Calculated properties

[DFT-r2SCAN] potassium iodate [R3, no. 146]: occupation n_3p per K atom = 6.0, normalized first moment of the occupied K 3p projected density of states about the VBM = -11.69 eV, occupation n_5p per I atom = 2.2, normalized first moment of the occupied I 5p projected density of states about the VBM = -5.05 eV, occupation n_2p per O atom = 5.0, normalized first moment of the occupied O 2p projected density of states about the VBM = -2.25 eV
[DFT-r2SCAN] BaPd3S4 [Pm-3n, no. 223]: N(EF) = 0.13 per eV per atom
[r2SCAN+rVV10] C26H46Si2 [P-1, no. 2]: energy separation between the two highest valence bands = 0.03 eV
[r2SCAN+rVV10] monoclinic cesium trichlorostannate [P21/c, no. 14]: elastic stiffness C44 = 7.4 GPa, elastic stiffness C55 = 4.2 GPa, elastic stiffness C66 = 4.2 GPa, elastic stiffness C15 = -0.8 GPa, elastic stiffness C25 = -0.3 GPa, elastic stiffness C35 = 1.9 GPa
[r2SCAN+rVV10] Rb2SeBr2Cl4 [I4/mmm, no. 139]: Se–Cl nearest-neighbor distance = 2.42 Å, Se–Br nearest-neighbor distance = 2.57 Å, Rb–Cl nearest-neighbor distance = 3.57 Å
[DFT-r2SCAN] Ba2AmOsO6 [Fm-3m, no. 225]: Os–O nearest-neighbor distance = 1.97 Å, Am–O nearest-neighbor distance = 2.26 Å, Ba–O nearest-neighbor distance = 3.00 Å
[DFT-r2SCAN] Y2CuGe [P21/m]: Vzz(Cu) = 7.88 ×10²¹ V/m², Cu-site field-gradient asymmetry parameter = 0.27, size of the Cu NMR quadrupolar coupling CQ = 41.9 MHz, highest-frequency Cu NQR line = 21.2 MHz, Vzz(Ge) = -0.67 ×10²¹ V/m², Ge-site field-gradient asymmetry parameter = 0.13
[DFT-r2SCAN] Ba2BiScTi2O9 [Cmmm, no. 65]: energy above the hull (EAH) = 87 meV/atom, crystal binding energy relative to isolated atoms = 6.06 eV atom⁻¹, density = 6.60 g/cm³, formation energy per atom including spin-orbit coupling = -3.010 eV atom⁻¹
[DFT-r2SCAN] Na4Au2BiAs [Amm2, no. 38]: Au–As nearest-neighbor distance = 2.51 Å, Au–Bi nearest-neighbor distance = 2.77 Å, Na–As nearest-neighbor distance = 3.07 Å, Na–Bi nearest-neighbor distance = 3.12 Å
[r2SCAN+rVV10] AlPoBr [P21/c, no. 14]: energy above the hull (EAH) = 0.0 meV/atom, crystal binding energy relative to isolated atoms = 3.27 eV atom⁻¹, density = 5.19 g/cm³, formation energy per atom including spin-orbit coupling = -0.646 eV atom⁻¹
[DFT-r2SCAN] ScMg2Ag2 [Cmmm, no. 65]: position of the reflectivity dip = 660 nm, reflectance at the local minimum of the reflection spectrum = 56 %
[DFT-r2SCAN] Ba3Au5 [Cmcm]: resistivity–mean free path product along the worst axis = 43.0 ×10⁻¹⁶ Ω m²